Bi$_{2}$MnS$_{4}$, freestanding sheet, biaxial strain ε$_{∥}$ = -0.5% by MACE-MPA-0 (machine-learned potential) -> elastic strain energy 0.346 meV per atom, mean normal membrane stress (tension positive) -0.586 N/m
NiPtCoMn (space group No. 74), biaxial ε$_{∥}$ = -1%, (001) plane by MACE-MPA-0 (machine-learned potential) -> elastic strain energy 3.480 meV per atom, average in-plane normal stress (+ tensile, − compressive) -4.382 GPa
HfTi7Si8 (space group Pm), +0.5% uniaxial strain along [010] by MACE-MPA-0 (machine-learned potential) -> elastic strain energy 0.217 meV per atom, uniaxial stress σ (positive in tension) 0.935 GPa
InTlAsBr (space group No. 69), biaxial ε$_{∥}$ = +2%, (100) plane by r²SCAN+rVV10 (remark: doubtful: it includes the strain energy of another functional's geometry) -> elastic strain energy -2.989 meV per atom
Mn3PtN (space group R-3m), +3% biaxial strain in the (10-10) plane by PET-OMat-S (machine-learned potential) -> elastic strain energy 21.20 meV per atom, average in-plane normal stress (+ tensile, − compressive) 8.588 GPa
hexagonal MgCsCl$_{3}$, biaxial ε$_{∥}$ = -1.2%, (0001) plane by GGA-PBE -> elastic strain energy 1.146 meV per atom, average in-plane normal stress (+ tensile, − compressive) -0.391 GPa
monoclinic WP$_{2}$, biaxial ε$_{∥}$ = -1%, (100) plane by PET-OMat-S (machine-learned potential) -> elastic strain energy 2.951 meV per atom, average in-plane normal stress (+ tensile, − compressive) -3.247 GPa
SiO$_{2}$ (space group No. 9), [010] axis strained by +3%, remaining dimensions unchanged by GGA-PBE -> elastic strain energy 2.102 meV per atom, uniaxial stress σ (positive in tension) 1.520 GPa
Sn$_{2}$Si$_{5}$Ge (space group No. 156), +0.5% uniaxial deformation along [11$\bar{2}$0] by GFN1-xTB (tight binding) -> elastic strain energy 0.125 meV per atom, uniaxial stress σ (positive in tension) 0.351 GPa
hexagonal diamond Si (space group P63/mmc), -2.25% biaxial strain in the (0001) plane by GGA-PBEsol -> elastic strain energy 14.96 meV per atom, average in-plane normal stress (+ tensile, − compressive) -5.419 GPa
Bi$_{2}$Te$_{2}$S (space group No. 166), biaxial ε$_{∥}$ = +1.2%, (0001) plane by PBEsol+D3(BJ) -> elastic strain energy 1.944 meV per atom, average in-plane normal stress (+ tensile, − compressive) 0.882 GPa
SiGe (space group No. 25), biaxial ε$_{∥}$ = +3%, (001) plane by LDA (remark: doubtful) -> elastic strain energy 16.82 meV per atom
SbGaSe$_{2}$Te (space group No. 12), biaxial ε$_{∥}$ = +1%, (100) plane by r²SCAN+D3(BJ) (remark: doubtful) -> elastic strain energy 1.253 meV per atom
AlInSb$_{2}$ (space group No. 38), [100]–[010] shear strain: +3% by r²SCAN (remark: doubtful) -> elastic strain energy 2.375 meV per atom
Ge$_{3}$Si$_{3}$N$_{8}$ (space group No. 146), -1.5% uniaxial deformation along [0001] by PET-OMAD-S (machine-learned potential) -> elastic strain energy 3.081 meV per atom, uniaxial stress σ (positive in tension) -6.472 GPa
ZrTi3O8 (space group Cm), -3% biaxial strain in the (100) plane, other dimensions held by GGA-PBE -> elastic strain energy 30.26 meV per atom, average in-plane normal stress (+ tensile, − compressive) -12.56 GPa
beta-GaSe, +2.4% biaxial strain parallel to (0001), zero out-of-plane strain by r²SCAN+D3(BJ) -> elastic strain energy 10.16 meV per atom, average in-plane normal stress (+ tensile, − compressive) 2.839 GPa
cubic BaZrO3 (space group Pm-3m), -1.2% biaxial strain in the (110) plane by rigid-ion Morse (force field) -> elastic strain energy 4.709 meV per atom, average in-plane normal stress (+ tensile, − compressive) -4.343 GPa
GaAl2P2As (space group Imm2), +4.5% shear strain between [001] and [100] by CHGNet 0.3.0+D3(BJ) (machine-learned potential) -> elastic strain energy 1.865 meV per atom, shear stress τ 0.552 GPa
TaAlO$_{4}$ (space group No. 119), -3% biaxial strain parallel to (001), zero out-of-plane strain by r²SCAN -> elastic strain energy 39.53 meV per atom, average in-plane normal stress (+ tensile, − compressive) -18.90 GPa
GaIn$_{2}$P$_{3}$ (space group No. 156), +0.75% uniaxial deformation along [0001] by GFN1-xTB (tight binding) -> elastic strain energy 0.449 meV per atom, uniaxial stress σ (positive in tension) 0.777 GPa
Ga$_{4}$TeSe$_{3}$ (space group No. 10), biaxial ε$_{∥}$ = +4.5%, (001) plane by PBE+D3(BJ) -> elastic strain energy 28.47 meV per atom, average in-plane normal stress (+ tensile, − compressive) 3.666 GPa
GeScBiTe4 (space group I-4m2), +1% uniaxial strain along [001] by GGA-PBEsol -> elastic strain energy 1.044 meV per atom, uniaxial stress σ (positive in tension) 1.047 GPa
Ga$_{3}$P$_{2}$As (space group No. 156), [1$\bar{1}$00]–[0001] shear strain: +5.4% by GFN1-xTB (tight binding) -> elastic strain energy 6.748 meV per atom, shear stress τ 1.791 GPa
cubic perovskite CsHgF3 (space group Pm-3m), +2% biaxial strain in the (001) plane by PBE+D3(BJ) -> elastic strain energy 5.740 meV per atom, average in-plane normal stress (+ tensile, − compressive) 2.301 GPa
MgZnO2 (space group P3m1), +4.5% shear strain between [1-100] and [11-20] by GGA-PBE -> elastic strain energy 3.441 meV per atom, shear stress τ 2.002 GPa
ScBi$_{2}$SbSe$_{2}$Te$_{4}$, freestanding sheet, biaxial strain ε$_{∥}$ = +6% by MACE-MPA-0 (machine-learned potential) -> elastic strain energy 41.48 meV per atom, mean normal membrane stress (tension positive) 2.997 N/m
AlGaAsSb (space group No. 160), biaxial ε$_{∥}$ = +1.6%, (0001) plane by MACE-MPA-0 (machine-learned potential) -> elastic strain energy 5.005 meV per atom, average in-plane normal stress (+ tensile, − compressive) 1.851 GPa
TiHf$_{3}$S$_{8}$, freestanding sheet, biaxial strain ε$_{∥}$ = +2% by MACE-MPA-0+D3(BJ) (machine-learned potential) -> elastic strain energy 9.375 meV per atom, mean normal membrane stress (tension positive) 1.943 N/m
Mg2Zn3O5 (space group Imm2), +2.4% biaxial strain in the (010) plane by GGA-PBEsol -> elastic strain energy 9.294 meV per atom, average in-plane normal stress (+ tensile, − compressive) 5.383 GPa
MoW$_{2}$Si$_{6}$ (space group No. 21), -0.75% uniaxial deformation along [100] by PET-OMAD-S (machine-learned potential) -> elastic strain energy 0.834 meV per atom, uniaxial stress σ (positive in tension) -2.697 GPa
AlGa$_{3}$N$_{4}$ (space group No. 156), -0.75% uniaxial deformation along [0001] by GGA-PBE -> elastic strain energy 0.699 meV per atom, uniaxial stress σ (positive in tension) -2.486 GPa